Simulation summary

With DFT (r2SCAN), we obtain for Ru interstitial migration in Ni3Si in Pm-3m (remark: not checked against measurements) an E_int − E_min, with E_int for the true interstitial and E_min for the lowest-energy form, on a host site of 1.09 eV.